{"formula": "Fe3GeAl2", "sg": "P4/mmm", "xc": "PET-OMat-S (machine-learned potential)", "remark": "without LO-TO splitting", "ω_max(Γ) [1/cm]": 334}
{"formula": "Al₂S₂Se", "sg": "I4₁md", "xc": "PET-MAD-S 1.6 (machine-learned potential)", "remark": "without LO-TO splitting", "ω_max(Γ) [1/cm]": 505}
{"formula": "YInSTe", "sg": "R3m", "xc": "LDA", "remark": "without LO-TO splitting", "ω_max(Γ) [1/cm]": 239}
{"formula": "lithium rhodium fluoride (LiRhF₄)", "sg": "Cmmm", "case": "+1.2% [010] uniaxial strain", "xc": "PBEsol", "remark": "without LO-TO splitting", "ω_max(Γ) [1/cm]": 561}
{"formula": "silver copper indium selenide (AgCuIn₂Se₄)", "sg": "I4̄", "case": "external pressure of 4 GPa", "xc": "PET-MAD-S 1.6 (machine-learned potential)", "remark": "without LO-TO splitting", "ω_max(Γ) [1/cm]": 228}
{"formula": "indium gallium aluminum phosphide (InGaAl₃P₅)", "sg": "R3m", "xc": "PBEsol", "remark": "without LO-TO splitting", "ω_max(Γ) [1/cm]": 460}
{"formula": "In2Br4ICl", "sg": "Cm", "xc": "r²SCAN+D3(BJ)", "remark": "without LO-TO splitting", "ω_max(Γ) [1/cm]": 238}
{"formula": "molybdenum aluminum carbide (MoAlC)", "sg": "P4/nmm", "xc": "PBEsol", "remark": "without LO-TO splitting", "ω_max(Γ) [1/cm]": 564}
{"formula": "intermetallic ScPd₂Zn₃", "sg": "P6/mmm", "xc": "PET-MAD-S 1.6 (machine-learned potential)", "remark": "without LO-TO splitting", "ω_max(Γ) [1/cm]": 287}
{"formula": "Cd₃STe₂", "sg": "Imm2", "case": "(001)-plane biaxial strain: -3%, cell clamped out of plane", "xc": "PET-OMAD-S+D3(BJ) (machine-learned potential)", "remark": "without LO-TO splitting", "ω_max(Γ) [1/cm]": 308}
{"formula": "strontium ruthenium germanide (SrRuGe₃)", "sg": "I4mm", "xc": "PET-OMat-S (machine-learned potential)", "remark": "without LO-TO splitting", "ω_max(Γ) [1/cm]": 244}
{"formula": "intermetallic YNi₄Cu", "sg": "F4̄3m", "xc": "HSE06", "remark": "without LO-TO splitting", "ω_max(Γ) [1/cm]": 338}